{"formula": "OsRe4TiN2", "sg": "P-6m2", "xc": "GGA-PBEsol", "net magnetic moment μ [μB/atom]": 0.00}
{"formula": "Ni2BaP2", "sg": "I4/mmm", "xc": "GGA-PBE", "net magnetic moment μ [μB/atom]": 0.00}
{"formula": "α-NaAsF6", "xc": "r²SCAN", "net magnetic moment μ [μB/atom]": 0.00}
{"formula": "Bi3DyO6", "sg": "R-3", "xc": "r²SCAN", "remark": "4f moments left out", "net magnetic moment μ [μB/atom]": 0.00}
{"formula": "NaCl-type SnAs", "xc": "r²SCAN", "net magnetic moment μ [μB/atom]": 0.00}
{"formula": "CuSbI", "sg": "R-3m", "xc": "HSE06+D3", "net magnetic moment μ [μB/atom]": 0.00}
{"formula": "HgCu2YP2", "sg": "P-3m1", "xc": "r²SCAN", "net magnetic moment μ [μB/atom]": 0.00}
{"formula": "Ba2TeI3", "sg": "P-1", "xc": "r²SCAN+rVV10", "net magnetic moment μ [μB/atom]": 0.00}
{"formula": "defect chalcopyrite Ga2CdSe4", "xc": "r²SCAN+rVV10", "net magnetic moment μ [μB/atom]": 0.00}
{"formula": "ZrLaSi", "sg": "P4/nmm", "xc": "r²SCAN", "net magnetic moment μ [μB/atom]": 0.10}
{"formula": "IrScB4", "sg": "P-6m2", "xc": "r²SCAN", "net magnetic moment μ [μB/atom]": 0.00}
{"formula": "Hg2PbCl8", "sg": "C2/m", "xc": "HSE06+D3", "net magnetic moment μ [μB/atom]": 0.00}
{"formula": "Cs4CdZnO4", "sg": "P21212", "xc": "r²SCAN", "net magnetic moment μ [μB/atom]": 0.00}
{"formula": "CuNF", "sg": "P-3m1", "xc": "r²SCAN+D4", "net magnetic moment μ [μB/atom]": 0.00}
{"formula": "SrAlH4I", "sg": "P-1", "xc": "r²SCAN", "net magnetic moment μ [μB/atom]": 0.00}
{"formula": "TiCu2P2", "sg": "P-3m1", "xc": "r²SCAN", "net magnetic moment μ [μB/atom]": 0.00}